bare tungsten(110), (cyclopentadienyl)tris(dimethylamido)hafnium adsorbed on a full inhibitor layer of isopropanol (bound by iPrOH → C3H7O* + ½ H2; 4.0 per nm²), less one molecule per cell,, lateral cell area 1.48 nm², under 10 Pa of gas; transition-state theory on optB88-vdW//r2SCAN+rVV10 (remark: not checked against measurements; with estimated vibrations); log10 of the equilibrium fractional coverage by the intact molecule at 250 °C, ignoring reactions -7.2